First-principles data

| Crystal | Symmetry | Theory | Energy relative to the Imma ordering with 46% unlike pairs [meV atom⁻¹] |
|---|---|---|---|
| MgAg2TeSe4 | Cmmm | PET-OMAD-S (machine-learned potential) | 103.7 |